{"compound": "La2InO2", "space_group": "I4/mmm", "method": "r2SCAN meta-GGA", "ΔHf [eV atom⁻¹]": -2.63}